According to r2SCAN, Sb replacing Al in magnesium aluminate spinel has an antimony Bader net charge at a total defect charge of +2 of 3.10 e, an antimony Bader net charge at a total defect charge of 0 of 1.93 e, an antimony Bader net charge at a total defect charge of -2 of 0.61 e, an antimony Bader net charge at a total defect charge of -3 of -0.02 e and an antimony Bader net charge at a total defect charge of -4 of -0.70 e.